Computed values

Calculations on tetragonal Pd5Zn2Cu intermetallic (I4/mmm, #139) (in the Pd5Au2Cu lattice) with r2SCAN+SOC yield a calculated band gap of 0.00 eV.

With r²SCAN, we obtain for trigonal Zr3SSe5 (P3m1, #156) a calculated smallest direct gap of 1.231 eV.

With HSE06+BSE, we obtain for rhombohedral MgB2SiO6 (R-3, #148) a binding energy of the lowest direct exciton of 1.168 eV, an energy of the lowest bright exciton of 7.096 eV and a refractive index at 589 nm with excitons of 1.822.

Calculations on orthorhombic Mg2Cd4S5Se (Pmm2, #25) with HSE yield a density of 5.124 g/cm³, a mean distance to the nearest neighbour of 2.665 Å, a lattice constant a of 3.829 Å, a lattice constant b of 5.418 Å, a lattice constant c of 11.52 Å and a mean distance from the Cd site to its 6 nearest neighbours of 2.730 Å.

Calculations on HgCd6SeTe6 (R3m) with PET-OMat-S+D3(BJ) (machine-learned potential) yield a lowest optical phonon at the zone centre (negative if imaginary) of 12.27 cm⁻¹, a mean lattice thermal conductivity at 300 K of 1.617 W/(m K), a lattice thermal conductivity across the c axis at 300 K of 1.656 W/(m K), a lattice thermal conductivity along the c axis at 300 K of 1.540 W/(m K) and a mean lattice thermal conductivity at 300 K with a single isotope of each element of 1.630 W/(m K).

With r²SCAN, we obtain for tetragonal HfTi2Mg intermetallic (P4/mmm, #123) an energy of formation of 0.17 eV per atom.

Calculations on tetragonal InGa2P2As (I-4m2, #119) with HSE yield a calculated band gap of 1.61 eV.

With GGA-PBEsol, we obtain for RbSbTe2 (R-3m) an energy of formation of -0.50 eV per atom.

Calculations on SrLa3Al8 (P3m1) with LDA yield a density of states within about 0.4 eV of the Fermi level of 0.622 states/eV per atom.

Calculations on Ag2AlBS4 (I-4) (+1.5% biaxial strain in the (001) plane) with r²SCAN yield a strain normal to the (001) plane of -2.214 %.

Calculations on In3P2As (P3m1) with B3PW91 yield a calculated band gap of 1.18 eV.

Calculations on orthorhombic Ta5Nb3Au2 intermetallic (Amm2, #38) with BEEF-vdW yield a density of states within about 0.4 eV of the Fermi level of 0.991 states/eV per atom and an energy of mixing from Ta4Au and Nb4Au in the Fmmm structure of -5.480 meV/atom.

With r²SCAN, we obtain for hexagonal SrZnSi (strontium zinc silicide) (P6_3/mmc, #194) (remark: without LO-TO splitting) a top optical phonon of 293 cm⁻¹.

With GGA-PBEsol, we obtain for cubic MoIr3 intermetallic (Pm-3m, #221) a highest zone-centre vibration of the computed cell of 195.6 cm⁻¹, a Poisson's ratio (Hill average) of 0.238, a longitudinal speed of sound in a polycrystal of 5.915 km/s, a transverse speed of sound in a polycrystal of 3.466 km/s and an elastic Debye temperature of 471.8 K.

With GGA-PBEsol, we obtain for monoclinic LuScIn2N4 (lutetium scandium indium nitride) (P2/m, #10) an energy of formation of -0.91 eV per atom.

Calculations on cubic CaPbF6 (calcium lead fluoride) (Fm-3m, #225) (P = 2 GPa) with BLYP yield a lowest optical phonon at the zone centre (negative if imaginary) of -54.15 cm⁻¹, a mean electronic relative permittivity of 2.089, a long-wavelength refractive index (mean over directions) of 1.446 and a birefringence (extraordinary less ordinary index) of 0.000.

Calculations on rhombohedral B4NP2As (R3m, #160) with r²SCAN yield a density of 3.735 g/cm³, a mean distance to the nearest neighbour of 1.835 Å, a lattice constant a of 3.132 Å, a lattice constant c of 30.48 Å and a mean distance from the B site to its first shell of neighbours of 1.901 Å.

With GGA-PBEsol, we obtain for rhombohedral Bi2ScAlO6 (bismuth scandium aluminum oxide) (R3, #146) a bulk modulus of 124 GPa.

Calculations on cubic Sc3Zr intermetallic (Pm-3m, #221) with GGA-PBEsol yield a density of states within about 0.2 eV of the Fermi level of 1.489 states/eV per atom, a Drude plasma energy (mean over directions) of 2.975 eV and a resistivity times mean free path, ρλ (mean over directions) of 13.43 10⁻¹⁶ Ω m².

Calculations on tetragonal Cs2ZnCl4 (cesium zinc chloride) (I4/mmm, #139) with PET-OMat-S (machine-learned potential) yield a volume of 32.6 Å³ per atom.

Calculations on hexagonal Mg3PdAl3Ge2 (magnesium palladium aluminum germanide) (P-62m, #189) with SCAN+rVV10 (remark: doubtful: it includes the strain energy of another functional's geometry) yield an energy of formation of -0.44 eV per atom.

With HSE06+D3, we obtain for rhombohedral HfCl2 (hafnium chloride) (R3m, #160) a calculated band gap of 1.45 eV.

Calculations on cubic TiOsCoGa intermetallic (F-43m, #216) (in the TiFeCoGa lattice) with WC yield a net moment of 0.00 μB per atom.

Calculations on Li2MgSnSe3S (P1) with HSE yield a calculated smallest direct gap of 2.994 eV.